{"formula": "BaSnTi2O6", "sg": "Cm", "xc": "LDA+U", "m_e* [mₑ]": 0.98}
{"formula": "monoclinic InAg2ScS4", "sg": "P2/m, monoclinic", "xc": "r²SCAN", "m_e* [mₑ]": 0.36}
{"formula": "orthorhombic Ga2STe2", "sg": "Imm2, orthorhombic", "case": "biaxially strained by -1.5% in the (100) plane", "xc": "HLE17", "m_e* [mₑ]": 0.22}
{"formula": "CH6N4O4", "sg": "P21/c", "case": "at 8 GPa", "xc": "PBEsol+D3", "m_e* [mₑ]": 2.73}
{"formula": "rhombohedral InGaZnO4 (IGZO)", "sg": "R3m, rhombohedral", "xc": "mBJ", "m_e* [mₑ]": 0.33, "experiment": "InGaZnO4 (amorphous): electron mass 0.34 m_e"}
{"formula": "carbon tetrafluoride phase II", "case": "under 3 GPa pressure", "xc": "LDA", "m_e* [mₑ]": 1.70}
{"formula": "tetragonal Ga2InBAs4", "sg": "P-4m2, tetragonal", "xc": "r²SCAN", "m_e* [mₑ]": 0.07}
{"formula": "rhombohedral SrAsH", "sg": "R3m, rhombohedral", "case": "biaxially strained by -0.75% in the (0001) plane", "xc": "r2SCAN-L", "m_e* [mₑ]": 0.39}
{"formula": "scheelite-type lead tungstate", "sg": "I41/a, tetragonal", "case": "ε_[001] = -0.5%, uniaxial", "xc": "LDA", "m_e* [mₑ]": 0.92}
{"formula": "rhombohedral Ca4P2BrI", "sg": "R-3m, rhombohedral", "xc": "r²SCAN", "m_e* [mₑ]": 0.47}
{"formula": "tetragonal ordered GaAs0.875Sb0.125", "sg": "I-42m, tetragonal", "xc": "GGA-PBEsol", "remark": "doubtful: the gap is so narrow that the bands may be inverted", "m_e* [mₑ]": 0.02}
{"formula": "hexagonal mercuric oxide", "case": "ε_[11-20] = +2%, uniaxial", "xc": "r2SCAN+D3(BJ)", "remark": "doubtful: two programs disagree under rev-vdW-DF2", "m_e* [mₑ]": 2.15}
{"formula": "tetragonal BeNaSb", "sg": "P4/nmm, tetragonal", "case": "in the NaBeAs lattice", "xc": "GGA-PBEsol", "remark": "doubtful: two programs disagree under PBEsol", "m_e* [mₑ]": 0.45}
{"formula": "monoclinic In2TlCsCl4", "sg": "P2/m, monoclinic", "xc": "HSE", "remark": "doubtful", "m_e* [mₑ]": 0.43}
{"formula": "rhombohedral GaIn2B2N5", "sg": "R3m, rhombohedral", "xc": "GGA-PBEsol", "m_e* [mₑ]": 0.15}
{"formula": "monoclinic SrSc2O4 (strontium scandate)", "sg": "C2/m, monoclinic", "xc": "vdW-DF2", "m_e* [mₑ]": 1.95}
{"formula": "monoclinic NbTaK2O6", "sg": "Cm, monoclinic", "case": "ε_[001] = +2%, uniaxial", "xc": "optB88-vdW", "remark": "doubtful", "m_e* [mₑ]": 0.60}
{"formula": "cubic TaRb3S4", "sg": "I-43m, cubic", "xc": "rMGGAC", "m_e* [mₑ]": 1.00}
{"formula": "triclinic C16H11IO", "sg": "P1, triclinic", "xc": "rVV10", "remark": "doubtful", "m_e* [mₑ]": 5.52}
{"formula": "M'-lutetium tantalate", "case": "biaxially strained by -1% in the (100) plane", "xc": "GGA-PBEsol", "m_e* [mₑ]": 1.83}
{"formula": "LaLuV2O8", "sg": "I-4m2", "case": "-1.6% biaxial strain in the (100) plane", "xc": "GGA-PBEsol", "m_e* [mₑ]": 1.14}
{"formula": "triclinic C7H6N4Se", "sg": "P-1, triclinic", "xc": "r2SCAN+D4", "remark": "doubtful", "m_e* [mₑ]": 4.80}
{"formula": "monoclinic Pb4Cs4I3Cl9", "sg": "Pm, monoclinic", "case": "biaxially strained by +1% in the (100) plane", "xc": "r²SCAN", "m_e* [mₑ]": 0.89}
{"formula": "MgHgZnSe3", "sg": "P63mc", "case": "at 6 GPa", "xc": "TASK", "m_e* [mₑ]": 0.16}